{"formula": "surface-bound CH3CHCH2 on (001)-oriented, Mo/N-terminated beta-phase Mo2N", "xc": "rev-vdW-DF2", "d(C_ads–Mo_surf), shortest [angstrom]": 2.24, "d(H_ads–Mo_surf), shortest [angstrom]": 2.01, "maximum C–H bond distance in the adsorbate [angstrom]": 1.17, "maximum C-C bond length within the adsorbate [angstrom]": 1.52}
{"formula": "CH3C(CH2)(CH3)NH2 adsorbed on the Mo(110) surface", "xc": "rev-vdW-DF2", "d(C_ads–Mo_surf), shortest [angstrom]": 2.29, "d(H_ads–Mo_surf), shortest [angstrom]": 2.06, "d(N_ads–Mo_surf), shortest [angstrom]": 2.27, "C–H bond length in the adsorbate [angstrom]": 1.15, "maximum C-C bond length within the adsorbate [angstrom]": 1.55, "C–N bond length in the adsorbate [angstrom]": 1.51}